Crystal & Space group & Functional & Reflectance at a wavelength of 450 nm [%] & Reflectance at a wavelength of 550 nm [%] & Reflectance at a wavelength of 633 nm [%] & Reflectance at a wavelength of 650 nm [%] \\
\hline
intermetallic Ni3CuZn4 & No. 139 & r2SCAN & 40 & 53 & 60 & 62 \\